Simulation summary

Crystal, Space group, Method, Remark, "κ_e (Wiedemann–Franz, 300 K) [W/mK]", Pugh ratio (K/G), v_l [km s⁻¹], Transverse speed of sound [km s⁻¹], Mean acoustic wave velocity [km s⁻¹], Debye temperature θ_D [K], Amorphous limit of the lattice thermal conductivity [W/mK]
Zr₄C₃N, "R3̄m, no. 166", r2SCAN, "metallic, and in good metals electrons carry most of the heat", 52, 1.31, 8.44, 5.19, 5.73, 728, 1.9
SrRh₂B₂, "Fddd, no. 70", r2SCAN, "metallic, and in good metals electrons carry most of the heat", 20, 2.41, 5.83, 3.01, 3.37, 406, 1.1